Computed values

DFT-HSE06 predicts that Cu2MgSiSe4 (120) [No. 31] (CuSe termination above MgSe and Se, from the bulk band edges) has an electron affinity χ of 3.47 eV. DFT-HSE06 predicts that the (10-11) surface of Sr3(BO3)2 [R-3c] (ending in O over SrBO, from the bulk band edges) has an electron affinity χ of -1.44 eV. DFT-HSE06 predicts that the (001) surface plane of Zn2MoO4(SeO3) [No. 4] (OSe termination above 2 O, from the bulk band edges) has an electron affinity χ of 3.06 eV. DFT-r2SCAN predicts that the (001) surface of Sr2YNbO6 [P21/c] (ending in 2 O over YNb, from the bulk band edges) has an electron affinity χ of 2.05 eV. DFT-HSE06 predicts that the (110) surface of CuSi2P3 [Cc] (ending in P over Si and P, from the bulk band edges) has an electron affinity χ of 4.72 eV. r2SCAN+rVV10 predicts that Ga2AlAsTe3 (001) [No. 8] (a half-occupied layer of Ga termination above Te, from the bulk band edges) has an electron affinity χ of 4.62 eV. DFT-r2SCAN predicts that Mg2InPN4 (230) [No. 31] (MgIn (out of Mg4In2P2N4) termination above N, N, Mg3InP2N4 (out of Mg4In2P2N4) and N, from the bulk band edges) has an electron affinity χ of 2.11 eV. DFT-r2SCAN predicts that rock-salt magnesium selenide (210) (a half-occupied layer of MgSe termination above MgSe, from the bulk band edges) has an electron affinity χ of 3.01 eV. DFT-r2SCAN predicts that the (010) surface of CaNb2O6 [C2/m] (ending in CaNb2O6 over CaNb2O6, from the bulk band edges) has an electron affinity χ of 2.95 eV. DFT-HSE06 gives Zr2Ni2InSb (112) [No. 122] (2 Zr termination above 2 Ni, from the bulk band edges) an electron affinity χ of 3.05 eV. r2SCAN+rVV10 gives thallium tetrathiophosphate (011) [No. 62] (S termination above S, from the bulk band edges) an electron affinity χ of 3.40 eV. r2SCAN+U predicts that LuMoO4 (11-1) [No. 15] (a half-occupied layer of O termination above Mo, from the bulk band edges) has an electron affinity χ of 5.80 eV.